Calculated properties

At the EAM (force field) level, TaTi<sub>3</sub>Co<sub>12</sub> (space group Immm, orthorhombic) shows a Hill shear modulus of 56.13 GPa, an E<sub>Hill</sub> of 151.3 GPa, a Γ-point frequency of the computational cell's topmost phonon branch of 338.4 cm^-1, a mixing enthalpy with respect to I4/mmm TiCo<sub>3</sub> and I4/mmm TaCo<sub>3</sub> of -4.331 meV/atom, a Poisson's ratio (Hill) of 0.348 and a v<sub>L</sub> (polycrystal) of 5.316 km/s.
According to PET-MAD-S 1.6 (machine-learned potential), Sn<sub>4</sub>SiCGe<sub>4</sub> (space group P1, triclinic) has a Hill shear modulus of 39.79 GPa, an E<sub>Hill</sub> of 99.85 GPa, a Γ-point frequency of the computational cell's topmost phonon branch of 676.4 cm^-1, a mixing enthalpy with respect to I-4 Si<sub>5</sub>CGe<sub>4</sub> and I-4 Sn<sub>5</sub>CGe<sub>4</sub> of 8.835 meV/atom, a Poisson's ratio (Hill) of 0.255 and a H<sub>V</sub> (empirical estimate) of 6.009 GPa.
According to PET-OMat-S (machine-learned potential), Ir<sub>12</sub>Co<sub>2</sub>Ru (space group I4/m, tetragonal) has a Hill shear modulus of 196.6 GPa, an E<sub>Hill</sub> of 485.0 GPa, an elastic modulus C<sub>11</sub> of 535.7 GPa, an elastic modulus C<sub>12</sub> of 174.6 GPa, an elastic modulus C<sub>13</sub> of 202.1 GPa and an elastic modulus C<sub>33</sub> of 498.8 GPa.
At the MACE-MPA-0 (machine-learned potential) level, TiNi<sub>3</sub>Al<sub>6</sub> (space group Amm2, orthorhombic) shows a Hill shear modulus of 40.26 GPa, an E<sub>Hill</sub> of 109.2 GPa, a Γ-point frequency of the computational cell's topmost phonon branch of 350.9 cm^-1, a Poisson's ratio (Hill) of 0.356, a v<sub>L</sub> (polycrystal) of 6.196 km/s and a v<sub>t</sub> (polycrystal) of 2.931 km/s.
According to PET-MAD-S 1.6 (machine-learned potential), Ba<sub>2</sub>Ag<sub>2</sub>Sn (space group C2/c, monoclinic) has a Hill shear modulus of 15.64 GPa, an E<sub>Hill</sub> of 41.05 GPa, a Poisson's ratio (Hill) of 0.312, a v<sub>L</sub> (polycrystal) of 2.959 km/s, a v<sub>t</sub> (polycrystal) of 1.546 km/s and an elastic-constant Debye temperature T<sub>D</sub> of 164.1 K.
At the EAM (force field) level, Ta<sub>8</sub>Ni<sub>3</sub>Pt (space group P422, tetragonal) shows a Hill shear modulus of 51.68 GPa, an E<sub>Hill</sub> of 140.6 GPa, a Γ-point frequency of the computational cell's topmost phonon branch of 281.5 cm^-1, a mixing enthalpy with respect to I4/mcm Ta<sub>2</sub>Ni and I4/mcm Ta<sub>2</sub>Pt of -5.193 meV/atom, a Poisson's ratio (Hill) of 0.360 and a v<sub>L</sub> (polycrystal) of 3.880 km/s.
At the r²SCAN level, HfZr<sub>2</sub>Co<sub>3</sub> (space group P-3m1, trigonal) (remark: doubtful) shows a Hill shear modulus of 72.78 GPa, an E<sub>Hill</sub> of 185.9 GPa, an elastic modulus C<sub>11</sub> of 234.8 GPa, an elastic modulus C<sub>12</sub> of 89.29 GPa, an elastic modulus C<sub>13</sub> of 92.45 GPa and an elastic modulus C<sub>33</sub> of 232.2 GPa.
According to MEAM (force field), CoCu<sub>7</sub> (space group P2<sub>1</sub>/m, monoclinic) has a Hill shear modulus of 52.95 GPa, an E<sub>Hill</sub> of 142.3 GPa, a Poisson's ratio (Hill) of 0.344, a v<sub>L</sub> (polycrystal) of 5.007 km/s, a v<sub>t</sub> (polycrystal) of 2.442 km/s and an elastic-constant Debye temperature T<sub>D</sub> of 359.0 K.